Computed values

Q: What does r2SCAN give for substitutional Ir on the Si site in zincblende GeSi (ordered structure, +1 charge state)?
A: The on-site IFC of Ir (isotropic) is 17.1 eV/Å².